LDA predicts that Nb2TeS2 (space group Cm, #8) (remark: doubtful: it includes the strain energy of another functional's geometry) has an energy relative to the composition-weighted average of Nb2Te3 and Nb2S3 in their C2/m forms of 70.89 meV per atom.